{"compound": "K3AlGa2Sb3H3", "space_group": "Cm", "method": "r2SCAN meta-GGA", "static dielectric constant": 10.1}
{"compound": "Mo1 Rh3 Zn2", "space_group": "#123", "method": "PET-OMat-S (machine-learned potential)", "Voigt–Reuss–Hill shear modulus [GPa]": 85.94, "polycrystalline Young's modulus (Hill) [GPa]": 224.6, "second-order elastic constant C11 [GPa]": 314.1, "second-order elastic constant C12 [GPa]": 110.9, "second-order elastic constant C13 [GPa]": 165.6, "second-order elastic constant C33 [GPa]": 234.3}
{"compound": "Co2 Ge2 Sr1", "space_group": "#139", "method": "DFT (PBEsol)", "lowest zone-centre optic mode frequency (negative when imaginary) [1/cm]": 143.6}
{"compound": "AgAlSe2", "space_group": "R-3m", "method": "r2SCAN meta-GGA", "remark": "without LO-TO splitting", "highest Γ-point phonon frequency [1/cm]": 373}
{"compound": "Na2CdSiS2Se2", "space_group": "Fmm2", "method": "r2SCAN meta-GGA", "volume per atom [A^3/atom]": 26.1}
{"compound": "VW2NbSi8", "space_group": "P4/mmm", "method": "HSE06 hybrid DFT", "near-Fermi-level density of states (DOS, window half-width ≈ 0.4 eV) [states/eV per atom]": 0.216}
{"compound": "SrLu2S2H4", "space_group": "I4/mmm", "method": "PBEsol+D3(BJ)+SOC", "second-order elastic constant C44 [GPa]": 65.03, "Poisson's ratio νH in the Hill approximation": 0.198, "vL (polycrystal) [km s⁻¹]": 4.941, "speed of sound (shear waves, polycrystal) [km s⁻¹]": 3.031, "elastic-constant Debye temperature TD [K]": 418.0}
{"compound": "Pb1 Sn1 Te2", "space_group": "#160", "system": "-2.4% axial strain in the [1-100] direction", "method": "HISS", "lowest zone-centre optic mode frequency (negative when imaginary) [1/cm]": 39.60}
{"compound": "Ga1 Ni1 V1", "space_group": "#107", "method": "DFT-LDA", "calculated band gap [eV]": 0.00}
{"compound": "As2 Ga5 In1 N4", "space_group": "#1", "method": "r2SCAN meta-GGA", "lowest zone-centre optic mode frequency (negative when imaginary) [1/cm]": 84.32}
{"compound": "Ga4TeSeS2", "space_group": "Cm", "system": "+1% biaxial strain in the (100) plane", "method": "r2SCAN+D3(BJ)", "a-axis lattice constant [Å]": 16.34, "unit cell dimension b [Å]": 3.805, "c lattice constant [Å]": 6.542, "ρ [g/cc]": 4.511, "average distance from each atom to its closest neighbor [Å]": 2.405, "smallest first-neighbour distance of tellurium [Å]": 2.614}
{"compound": "La1 Pd2 Si1", "space_group": "#166", "method": "optB88-vdW", "volume per atom [A^3/atom]": 20.6}
{"compound": "Au1 In1 Pd2", "space_group": "#99", "method": "r2SCAN+D3(BJ)-ATM", "remark": "doubtful", "⟨vF⟩ [10⁵ m/s]": 7.863}
{"compound": "Hg3ZnTe4", "space_group": "Amm2", "system": "at 4 GPa", "method": "DFT-LDA", "remark": "without LO-TO splitting", "highest Γ-point phonon frequency [1/cm]": 196}
{"compound": "D019 LaAl3", "method": "DFT (PBEsol)", "e-ph resistivity at 300 K (I ∥ ab) [micro-ohm cm]": 41.13, "c-axis ρe-ph at 300 K [micro-ohm cm]": 13.92, "electron-phonon coupling strength λ": 0.278, "electronic mean free path ℓ at 300 K [nm]": 9.774}
{"compound": "Br4 Li1 Na1 Sr1", "space_group": "#8", "method": "r2SCAN+D3(BJ)-ATM", "maximum zone-centre phonon frequency ω_max of the modelled cell [1/cm]": 291.8}